DFT results

Pb replacing Ga (next to 3 As and 1 Sb) in InGa₄As₃Sb₂ (R3m, no. 160) (1-in-12 replacement) was studied in r2SCAN, where its density of electronic states g(E) within roughly 0.4 eV on either side of the Fermi level equals 0.096 states/eV per atom.

Ra2SH2 (I4/mmm) was studied in vdW-DF2, where its elastic stiffness coefficient c44 equals 4.90 GPa, its νH equals 0.342, its polycrystalline longitudinal elastic wave velocity vl equals 2.830 km s⁻¹, its vt (polycrystal) equals 1.388 km s⁻¹ and its elastic-constant Debye temperature TD equals 154.8 K.